DFT results

When Eu2Ru6Co9Ga2 (space group R-3m) is calculated with PBE+U, the net spin moment is 0.14 Bohr magnetons per atom.
We ran WC on Ti3VO8 (space group Cmmm, orthorhombic) and found that its net spin moment is 0.08 Bohr magnetons per atom.
We ran WC on CuPdCo4Pt2 (space group P2/m) and found that its net spin moment is 0.99 Bohr magnetons per atom.
When Y3Mn2Bi3O14 (space group R-3m) is calculated with PBE+U, the net spin moment is 0.00 Bohr magnetons per atom.